Calculated properties

crystal & space group & system & method & remark & result \\
\hline
BiGa2S4 & P4/nnc & S vacancy & r2SCAN with HSE06 band edges & - & (2+/0) thermodynamic transition level above the valence band edge 1.33 eV; (2+/0) thermodynamic transition level below the conduction band edge 1.96 eV; (0/2−) thermodynamic transition level above the valence band edge 2.26 eV; (0/2−) thermodynamic transition level below the conduction band edge 1.03 eV \\
BaAg2O2 & I41/amd & Ag on Ba's site & HSE06 & further charges may be stable & (−/3−) thermodynamic transition level above the valence band edge 2.88 eV; (−/3−) thermodynamic transition level below the conduction band edge 0.18 eV \\
Mg₄TiN₄ (magnesium titanium nitride) & P1̄ & substitutional niobium on the titanium site & HSE06 & further charges may be stable & (+/0) thermodynamic transition level above the valence band edge 2.74 eV; (+/0) thermodynamic transition level below the conduction band edge 0.04 eV \\
rhombohedral LaAlO₃ & - & defect pair of substitutional nitrogen on the oxygen site and interstitial hydrogen & r2SCAN & the host may rearrange around N_O–H_i(+2) & (4+/2+) thermodynamic transition level above the valence band edge 0.10 eV; (2+/0) thermodynamic transition level above the valence band edge 0.23 eV \\
olivine Mg₂GeO₄ & - & magnesium-on-germanium antisite defect & HSE06 & - & (−/2−) thermodynamic transition level above the valence band edge 2.46 eV; (−/2−) thermodynamic transition level below the conduction band edge 3.01 eV \\
chalcopyrite MgSnAs₂ & - & interstitial hydrogen & DD-RSH-CAM & - & (+/−) thermodynamic transition level above the valence band edge 1.29 eV; (+/−) thermodynamic transition level below the conduction band edge 0.18 eV \\
B-Ta₂O₅ & C2/c & substitutional scandium on the tantalum site & r2SCAN with HSE06 band edges & further charges may be stable & (0/−) thermodynamic transition level above the valence band edge 0.93 eV; (0/−) thermodynamic transition level below the conduction band edge 3.76 eV; (−/2−) thermodynamic transition level above the valence band edge 1.15 eV; (−/2−) thermodynamic transition level below the conduction band edge 3.54 eV \\
Cd4OS3 & Pmn21 & S on Cd's site, site 2a at 0 0.82 0.45 & r2SCAN with HSE06 band edges & - & (2+/+) thermodynamic transition level above the valence band edge 0.68 eV; (2+/+) thermodynamic transition level below the conduction band edge 1.09 eV; (+/0) thermodynamic transition level above the valence band edge 0.87 eV; (+/0) thermodynamic transition level below the conduction band edge 0.90 eV \\